First-principles data

DFT-PBEsol run on ruthenium self-diffusion along the symmetric [12̄10] tilt grain boundary on the (101̄1) plane in hcp Ru (remark: the same calculation in r2SCAN missed its lab check; may depend on the cell's width) finished: Ru self-interstitial migration energy along [101̄2̄] = 1.14 eV